First-principles data

Crystal  Symmetry  System  Theory  Calculated band gap [eV]
monoclinic MgZn2S3  Cc  (010) facet, 17.2 Å film  PBEsol  2.9